DFT results

Ta2NiRh (space group I4/mmm) / r2SCAN / reflectance (450 nm): 55 % / reflectance (550 nm): 65 % / reflectance (633 nm): 64 % / reflectance (650 nm): 64 %
Ba2Pt4ZnGe3 (space group P-4m2) / r2SCAN / reflectance (450 nm): 42 % / reflectance (550 nm): 54 % / reflectance (633 nm): 53 % / reflectance (650 nm): 54 %
LiNi2P2 (space group I4/mmm) / r2SCAN / reflectance (450 nm): 35 % / reflectance (550 nm): 39 % / reflectance (633 nm): 56 % / reflectance (650 nm): 58 %
Sr2Ag3Sn (space group Cm) / r2SCAN / reflectance (450 nm): 57 % / reflectance (550 nm): 61 % / reflectance (633 nm): 54 % / reflectance (650 nm): 53 %
Hf4ZnGe (space group P4/mcc) / r2SCAN / reflectance (450 nm): 46 % / reflectance (550 nm): 46 % / reflectance (633 nm): 49 % / reflectance (650 nm): 50 %
Sc4Pt2AgAu (space group R-3m) / r2SCAN / reflectance (450 nm): 22 % / reflectance (550 nm): 36 % / reflectance (633 nm): 55 % / reflectance (650 nm): 57 %
Pd3Te (space group Fm-3m) / r2SCAN / reflectance (450 nm): 44 % / reflectance (550 nm): 58 % / reflectance (633 nm): 53 % / reflectance (650 nm): 53 %
LaRhZn (space group Pnma) / r2SCAN / reflectance (450 nm): 56 % / reflectance (550 nm): 55 % / reflectance (633 nm): 52 % / reflectance (650 nm): 52 %